Computed values

According to r2SCAN with HSE06 band edges, carbon-site copper (Cu(C)) in 4H-silicon carbide (lattice site of multiplicity 2 and Wyckoff letter a, bonded to 4 Si, bond lengths averaging 1.89 Å) (remark: a further charge may be stable; this method missed its lab check) has a highest thermodynamically stable charge state of 3 e.